Simulation summary

r2SCAN+rVV10 run on amorphous Si3N4 with surface densities of 4.3 NH2 and 4.3 NH per nm², reaction CoCp(CO)2 → Co(C5H5)(CO)* + CO (CoCp(CO)2 = dicarbonyl(cyclopentadienyl)cobalt), 1.16 nm² supercell (remark: not checked against measurements; its edge-sharing tetrahedra may be unusually reactive; one patch of a glass that a learned potential made; the slab has a lower form) finished: reaction energy (from the separated reactants to the adsorbed products) = 0.54 eV, reaction energy (from the separated reactants to the separated products) = 0.85 eV, desorption energy of the gaseous product = 0.30 eV